Within r2SCAN+SOC, neutral antisite Sb on the Pt sublattice (site 2 of 5) in SrPt5Sb (No. 2) (42-atom host supercell) is found to have an electronic density of states near the Fermi level (within about 0.4 eV) of 0.577 states/eV per atom.
A substitutional Bi impurity at the Sn site in NbMoSn4 (No. 140) (1-in-16 replacement) was studied in rev-vdW-DF2, where its electronic density of states near the Fermi level (within about 0.4 eV) equals 0.589 states/eV per atom.